DFT (PBEsol) predicts that In substituting for Rh (site 1 of 2) in NbRh (space group Pmma) (1 in 12) has a DOS within ~0.4 eV of E_F of 0.838 states/eV per atom. DFT (PBEsol) predicts that Cu3GeTe4 (space group I-42m) has a DOS within ~0.4 eV of E_F of 0.409 states/eV per atom. DFT (PBEsol) gives a neutral Zr monovacancy (17-fold site) in Zr5Pb3P (space group P6_3/mcm) (36-atom cell) a DOS within ~0.4 eV of E_F of 0.575 states/eV per atom. DFT (PBEsol) predicts that Sn substituting for Ti (site 1 of 4) in HfTi4NbN6 (space group P3m1) (1 in 16) has a DOS within ~0.4 eV of E_F of 0.421 states/eV per atom. hybrid DFT (HSE06) predicts that a neutral Zn vacancy in La2ScZn (space group P4mm) (32-atom cell) has a DOS within ~0.4 eV of E_F of 1.002 states/eV per atom. hybrid DFT (HSE06) gives a neutral Sr monovacancy (site 2 of 2) in Sr2CuSi (space group R3m) (28-atom cell) a DOS within ~0.4 eV of E_F of 0.517 states/eV per atom. DFT (r2SCAN) predicts that Au2Zn2In (space group P4/mbm) has a DOS within ~0.4 eV of E_F of 0.290 states/eV per atom. hybrid DFT (HSE06) predicts that C substituting for B in YbB2 (space group P6/mmm) (1 in 36) has a DOS within ~0.4 eV of E_F of 0.470 states/eV per atom. vdW-DF3-opt2 predicts that Zr4NiBi2 (space group I4/mcm) has a DOS within ~0.4 eV of E_F of 1.034 states/eV per atom. optB86b-vdW+U predicts that Zr substituting for Ti (13-fold site) in Ti9In3O2 (space group P-3m1) (1 in 18) has a DOS within ~0.4 eV of E_F of 0.890 states/eV per atom. DFT (PBEsol) gives niobium diboride (NbB2) (space group P6_3/mmc) a DOS within ~0.4 eV of E_F of 0.125 states/eV per atom. DFT (PBEsol) predicts that a neutral Sn monovacancy in L12 Ni3Sn (space group Pm-3m) (32-atom cell) has a DOS within ~0.4 eV of E_F of 1.113 states/eV per atom, a spin polarization around the Fermi energy of -15.23 %, a net spin magnetization integrated over the cell of 2.927 μB and a largest atomic spin magnetic moment of 0.179 μB. DFT (r2SCAN) gives O substituting for C (next to 6 Nb) in TiNb5C2N4 (space group P1) (1 in 8) a DOS within ~0.4 eV of E_F of 0.368 states/eV per atom. SOGGA predicts that La2Au3ZnGa4 (space group P-4m2) has a DOS within ~0.4 eV of E_F of 0.468 states/eV per atom. hybrid DFT (HSE06) gives a neutral Ti monovacancy in Ti3In (space group Pm-3n) (32-atom cell) a DOS within ~0.4 eV of E_F of 0.867 states/eV per atom. v2-sregTM gives Te substituting for S in Pt2AgS4 (space group I4_1/amd) (1 in 16) a DOS within ~0.4 eV of E_F of 0.504 states/eV per atom.